Computed values

formula  space group  case  method  remark  result
quartz (silicon dioxide)  #154  zirconium substituting for silicon next to sulfur substituting for oxygen, charge +3, spin 1/2, about C1 symmetry, nucleus: Zr with 6 O at 1.88 to 2.63 Å, part of the defect, 3.82 Å from the atom with the most spin  HSE  the isotropic part is numerically unsure by about 3 MHz; the isotropic part lacks core polarization  smallest-magnitude principal value of the ⁹¹Zr hyperfine tensor 0.23 MHz; zirconium-91 principal hyperfine coupling (intermediate in magnitude) 0.82 MHz; zirconium-91 principal hyperfine coupling (largest in magnitude) 1.25 MHz
GaN (gallium(III) nitride)  #186  Cd replacing Ga at a screw-type threading dislocation with a c-type Burgers vector, Burgers vector [0001], line along [0001], lowest core structure found, one defect per 10.4 Å of line  HSE06 on r²SCAN geometries  the same calculation in r2SCAN missed its lab check in Si  binding energy to the dislocation (positive = attractive) at a Fermi level 1.36 eV above the VBM 1.84 eV; binding energy to the dislocation (positive = attractive) at a Fermi level 3.07 eV above the VBM 1.30 eV
Ru at the (221)[11̄0] Σ9 STGB of fcc Rh  -  substituting for Rh, 4.62 solute atoms per nm²  r²SCAN  -  closest Ru-Rh approach 2.65 Å; minimum Ru-Ru distance 2.69 Å; Bader charge qB of the Ru impurity 0.24 e; change in grain boundary normal expansion with respect to the clean boundary -0.01 Å
thermal ALD of Ni on Ni(111) from NiCp2, then O3  -  doses: 10 Pa for 2 s then 100 Pa for 10 s, with 5 s purges  a mean-field microkinetic model on r²SCAN+rVV10//rev-vdW-DF2 (worse than guessing on published processes)  this model missed its lab check; the growth of metal is probably false, as such processes give oxides; the model has no sink for the precursor's carbon, so any that stays limits growth; saturation is unsure, as dense layers rebuild the surface  ALD window lower temperature limit, 50–400 °C scan 275 °C
third intermediate in the aqueous cleavage of the Si-N bond of Si(SiH3)2(NH2)-NHSiH3 (a cluster model of silicon-rich nitride) by water (helped by H3PO4)  -  3 further explicit waters, etchant at 1 mol/L, associative path; at this point: adduct  B3LYP-D4/C-PCM  -  length of the Si–N bond to the leaving group 2.044 Å
MgZnO2  Pmc21  Ir on Mg's site, an ordered alloy  HSE  -  distance between Ir and its nearest neighbor O in the 0 charge state 2.06 Å; distance of the Ir atom from the lattice site, charge 0 0.26 Å; distance between Ir and its nearest neighbor O in the -1 charge state 2.00 Å; distance of the Ir atom from the lattice site, charge -1 0.64 Å
clean InP(110) surface  -  surface In atom (bonded to 3 P, and to Cl of the adsorbate; 0.3 Å below the adsorbate-free surface's top heavy atom) beside reacted SiHCl3 (split into Cl2HSi (on P) and Cl (on In)), coverage 0.68 per nm²  HSE06 ΔSCF on r²SCAN+rVV10 geometries  its lab check passed, but had no case like this; its calibration, in a metal, may not carry over; other products may be lower  binding energy Eb of the indium 3d5/2 level with respect to the vacuum level of the surface without adsorbates (calibrated to one measured line) 449.28 eV
Ru(0001), with a quarter layer of O in hcp hollows (2×2)  -  band of the antisymmetric W-F stretch of F bonded to W (one mode per cell) at the reacting site after the step WF6 → WF5* + F*, 1.0 nm² cell  r²SCAN+rVV10  such values missed their lab check in r2SCAN+rVV10; the product may have lower forms  ω_harm 708 1/cm
ZnInGaO₄ (indium gallium zinc oxide)  #160  arsenic interstitial, ordered model, charge +3, no free-carrier scattering, 1e20 defects/cm³  r²SCAN + T-matrix and Boltzmann transport  this method missed its lab check on dopants that give free carriers; the defect's scattering is probably a little low; the real, disordered material conducts heat much less well; rough, as an atom is too loosely held to be harmonic  mean phonon-defect scattering rate τ⁻¹ at a frequency of 0.5 THz 150 ns⁻¹; mean phonon-defect scattering rate τ⁻¹ at a frequency of 1 THz 6.2 ns⁻¹; mean phonon-defect scattering rate τ⁻¹ at a frequency of 1.5 THz 55 ns⁻¹; mean phonon-defect scattering rate τ⁻¹ at a frequency of 2 THz 130 ns⁻¹; mean phonon-defect scattering rate τ⁻¹ at a frequency of 3 THz 120 ns⁻¹; mean phonon-defect scattering rate τ⁻¹ at a frequency of 4 THz 150 ns⁻¹
boundary diffusion of the substitutional-Ru/Al-site-vacancy pair along the Σ3 (112) symmetric tilt boundary with [11̄0] tilt axis in CsCl-type RhAl  -  -  RPBE  not checked against measurements; the defect's lowest form includes an antisite, and might come apart; a path might leave an antisite behind; not relaxed in its magnetic state; a lower path may exist  migration barrier along the easiest direction, referenced to bulk -0.55 eV; migration barrier in the easiest direction minus the bulk's, plus the segregation energy -1.55 eV
bare Mo(110) surface  -  band of the antisymmetric C-H stretch of CH3 bonded to N (2 modes per cell) at the reacting site before the step NMe2* + H* → HNMe2 (earlier: HNMe2 dissociates at a bond to H), 1.1 nm² cell  GGA-PBEsol  such values missed their lab check in r2SCAN+rVV10  intensity-weighted harmonic frequency ΣI_iω_i/ΣI_i 2964 1/cm
In₃AlAs₄  #215  iridium substituting for indium, an ordered alloy  HSE  spin-orbit coupling matters here, and is left out; less sure for a partly filled d or f shell; a charge may not be stable  double donor level (+2/+1) above Ev 0.16 eV; double donor level (+2/+1) below Ec 0.88 eV; acceptor level (0/−1) above Ev 0.95 eV; acceptor level (0/−1) below Ec 0.08 eV
Y/V co-substituted Pca2₁ HfO₂ (Y on 9.38% of cation sites, V on 9.38% of cation sites)  -  stress-free, one quasi-random Hf26Y3V3O64 cell  HSE  not checked against measurements; the polar phase is strongly distorted  theoretical band-gap energy (counting any defect levels) 3.7 eV
TiO₂ (amorphous)  -  reaction Ti-O + CH3OH → Ti-OCH3 + H-O of one molecule with one Ti-O bond, at one 1.84 Å bond picked for a low transition state, with the attacked Ti bonded to 6 O, and the leaving O to 2 Ti at an angle of 101° to the bond, with the molecule beside it, before it reacts  r²SCAN+rVV10  a learned potential made the glass; other bonds change too  Bader charge on the attacked Ti atom 2.32 e; net atomic charge of the leaving O from Bader analysis -1.12 e; Bader charge on the O atom of the molecule -1.17 e; AIM charge on the hydrogen atom being transferred 0.65 e
reaction of adsorbed AlCl₂ with adsorbed CuI to form adsorbed AlCl₂I and an adsorbed copper atom on Al/Cu-terminated η2-CuAl(001), with cell axes ordered b < c < a  -  -  optB88-vdW//rev-vdW-DF2  this method puts whole depositions too far uphill  energy change of the surface reaction, each species adsorbed on its own 0.23 eV
gaseous CoCl2(thf)⁻  -  triplet, in loosely held pieces, anion of: dichloro(tetrahydrofuran)cobalt  ωB97X-D3(BJ)  -  shortest cobalt–chlorine distance 2.176 Å; Co–O distance 4.788 Å
Cl on Co sites at the coincidence-matched bcc Ta(110)/B20 CoSi(001) interface  -  one solute atom per 1.15 nm², matched at 6:15 surface cells, rotated by 1°, Ta strained by 2.7% and -3.2%  r²SCAN  not checked against measurements; an idealized interface, with no sites tried inside the Ta; r2SCAN probably overstates its magnetism; the host has moments that may be an artifact; the interface was relaxed in a higher electronic state; the conductor would break within itself first  free-surface segregation energy of a solute on the Ta fracture surface relative to substitution in bulk CoSi, negative if bound -9.04 eV
atomic carbon adsorbed on the Al–Ru-terminated (110) surface of RuAl  -  1.3 C atoms/nm², most stable site  rev-vdW-DF2  -  h_C above the clean-surface top atomic plane 1.11 Å; shortest C–Ru distance 1.86 Å; C Bader charge -0.81 e
amorphous 3:1:1 indium-gallium-zinc oxide  -  O atom (of those within 4 Å) whose 1s level changes most at an O vacancy (charge 0)  r²SCAN with a full core hole  such values missed their lab check; a learned potential made the glass; some sites may ionize in a larger cell; some sites aren't minima in HSE06; some sites include a lasting rearrangement of the glass  onset energy E_onset of the O K absorption edge at 0.25 Mb (average of 31 site values, 1 eV broadening, calibrated against the measured ZnO peak) 531.54 eV; lower end of the range of oxygen K-edge onsets across 31 sites (defined at 0.25 Mb, 1 eV spectral broadening, energy axis calibrated with the measured ZnO peak) 529.81 eV; highest O K-edge XAS onset energy among 31 sites (at a cross section of 0.25 Mb, broadened by 1 eV, aligned to the experimental ZnO peak) 532.52 eV; standard deviation (1σ) of the O K-edge absorption onset over 31 sites 0.64 eV; average O K-edge NEXAFS onset energy (3 sites each bonded to 2 In and 1 Ga, 0.25 Mb cross-section criterion, 1 eV broadening, aligned using the experimental ZnO peak) 531.54 eV; mean O K-edge NEXAFS onset of the 3 sites having 2 In, 1 Ga and 1 Zn as bonded neighbours (threshold of 0.25 Mb, spectra broadened by 1 eV and calibrated to the experimental peak of ZnO) 531.84 eV
Fe dissolved interstitially in a-SiCN:H with 39% H  -  Fermi level at mid-gap  r²SCAN+rVV10 on r²SCAN geometries  not checked against measurements; the glass is a bond-switching model  thermodynamically stable charge state 0.00 e
Ti2CN  I41/amd  F migration by the interstitial mechanism, at rest F takes a site of N and pushes that atom out, in the fastest direction, along [001]  r²SCAN + harmonic transition-state theory  not checked against measurements; the lowest interstitial has a host atom off its site, which may take a high barrier to reach; in the undisturbed crystal it would dissolve less, bind to vacancies much more strongly and perhaps move faster; most of the impurity would be trapped at vacancies, so a measured diffusivity would be lower; reaching this path from the most stable site may cost more  log10 diffusivity (m²/s, T = 100 °C) -35.7; log10 diffusivity (m²/s, T = 400 °C) -23.0; log10 diffusivity (m²/s, T = 800 °C) -17.2; apparent activation energy of the diffusion coefficient at 400 °C 2.10 eV; common logarithm of the diffusion frequency factor D₀ in m²/s at 400 °C -7.3
MgO  Fm-3m  Na on Mg's site next to Ti on Mg's site, charge -1, spin 1, about C2v symmetry, nucleus: O with 5 Mg at 2.07 to 2.13 Å and 1 Ti at 2.17 Å, 2.17 Å from the atom with the most spin, mean of 2 alike  PBEsol on HSE06 geometries  the sign means little, as η is near 1  ¹⁷O quadrupole coupling constant -0.40 MHz
β-Si3N4(0001) with 6.0 OH and 6.0 NH per nm²  -  etch step (*N)2(*NH)SiF + HF(g) + NH3(g) → (*N)(*NH)SiF2 + *NH + NH3(g) (HF breaking the Si-N back bond (to *N), with NH3 as the proton's relay), 1.50 nm² cell  r²SCAN+rVV10  a proton is already shared or passed in the adsorbed state; the surface is metastable, as it has a lower form  ΔE_ZPE, adsorbed reactant to TS -0.04 eV; ZPE correction to the coadsorption energy of both molecules before reaction 0.18 eV
SrTiO₃ (amorphous)  -  reaction Ti-O + H2 → Ti-H + H-O of one molecule with one Ti-O bond, at one 1.99 Å bond picked as typical, with the attacked Ti bonded to 5 O, and the leaving O to 2 Ti and 2 Sr at angles of 86°, 97° and 101° to the bond  transition-state theory on r²SCAN+rVV10  not checked against measurements; a learned potential made the glass; other bonds change too; may be several orders of magnitude too high; the search is unsure in glasses with a metal; reducing the cations instead may be far more favourable; rough, as the saddle's unstable mode wasn't resolved; no tunnelling or back reaction  reaction rate per bond at 25 °C in equilibrium with a gas reservoir at 1 bar (log10 of the value in s⁻¹) -25.0
aqueous oxidation of Si(OH)F₂-CH₃ (low-k organosilicate cluster model) at its Si-C bond by peracetic acid (PAA)  -  3 further explicit waters, etchant at 1 mol/L, multistep oxidation  B3LYP-D4/C-PCM  this method missed its lab check  ΔG(lower → upper point) at T = 25 °C using the barrier-determining pair from ωB97M-V 114.5 kJ/mol
La/Ta-codoped ZrO₂ in the antipolar Pbca phase, 6.25 cation% La and 6.25 cation% Ta  -  clamped to the polar phase's (001) plane at -2% biaxial strain, in its own lowest orientation, one quasi-random Zr28La2Ta2O64 cell  r²SCAN+rVV10  -  cell volume per cation 34.20 Å3; σin-plane, mean (+ tensile, − compressive) 0.1 GPa
diffusion of the interstitial H along the (103)[010] symmetric tilt grain boundary in C11b WSi2  -  -  RPBE  not checked against measurements  energy of the defect at the boundary minus that of the same defect in bulk WSi₂ -0.18 eV
β-ZrF4(100)  -  ligand transfer F* + CH3COOH → CH3COO* + HF, which hands CH3COO to a top Zr atom (originally bonded to 6 F), 1.54 nm² cell  transition-state theory on RPBE//r²SCAN+rVV10  r2SCAN+rVV10 missed its lab check on barriers; a lower path may exist; the products lie above the transition state  log10 of the pseudo-first-order rate constant in s⁻¹ per free site, from the gas at 1 Torr and 350 °C -9.5; log10 of the rate coefficient in s⁻¹ for crossing the activation barrier from the adsorbed state, 150 °C -6.4; log10 of the rate coefficient in s⁻¹ for crossing the activation barrier from the adsorbed state, 250 °C -2.7; log10 of the rate coefficient in s⁻¹ for crossing the activation barrier from the adsorbed state, 350 °C -0.3
bare, unpassivated (001) surface of the monoclinic polymorph of HfO₂  -  C atom (in C4H10Al; bonded to 2 H, C and Al) of reacted AlEt3 (split into C4H10Al (on Hf and O) and C2H5 (on Hf)), coverage 0.95 per nm²  r²SCAN on r²SCAN+rVV10 geometries  the surface is metastable, as it has a lower form; other products may be lower  ground-state Bader charge of C -0.65 e; final-state partial charge on C from Bader analysis, including the charge of the core hole -1.32 e; increase in the adsorbate's Bader electron population with the core hole (an overestimate of the charge transfer) 0.16
N_O defect near the interface between amorphous Al₂O₃ and the amorphous InGaZnO₄ beneath it  -  2.6 Å into the amorphous Al2O3 from interface 2, at a site bonded to 2 Al  TASK  one site in one model; not converged with the cell's size; its depth differs with its charge; the same calculation in HSE06 missed its lab check  effective Hubbard correlation energy U of the defect at charge +2 0.73 eV; effective Hubbard correlation energy U of the defect at charge +1 0.53 eV
reactant complex of the gas-phase ligand exchange BH(CH3)2 + BH3 → BH2CH3 + BH2CH3  -  singlet  ωB97X-D3(BJ)  -  ΔS with respect to the free reactants at 298 K and 1 bar -168.5 J/(mol K); B–B distance (additional bond between the reactants) 1.78 Å; bond order from Mayer analysis of the extra B···B contact between the two reacting species 0.34; r(H–B) for the extra bond linking the two reactants 1.29 Å; H-B Mayer bond order (extra bond between the reactants) 0.52; sum of Hirshfeld charges on the atoms of the first reactant 0.06 e
Ta5N6  P63/mcm  Sb on N's site  r²SCAN  -  Bader charge on Sb 0.24 e; magnetic moment on the Sb atom 0 μ_B; relaxation volume ΔV_rel 13.6 Å3; d_min(Sb-N) 2.40 Å; d_min(Sb-Ta) 2.64 Å